Simulation summary

DFT-LDA gives LaPtSb (lanthanum platinum antimonide) (I41md, No. 109) a calculated bandgap energy of 0.00 eV.
r2SCAN+D3(BJ) gives the Ba-Ca-Au-Bi compound BaCaAuBi (F-43m, No. 216) a calculated bandgap energy of 0.60 eV.